According to r2SCAN+rVV10, the etch step NF3(g) → F (on 3 Ag) + NF2 (near the surface, with no covalent bond to it) (NF3 breaking its N-F bond) on clean Ag(111) (1.15 nm² supercell) (remark: a structure isn't fully relaxed) has a F-N separation at the saddle point (bond broken in the reaction) of 1.63 Å and a lower bound on ν‡, the imaginary frequency at the saddle point of 400 cm^-1.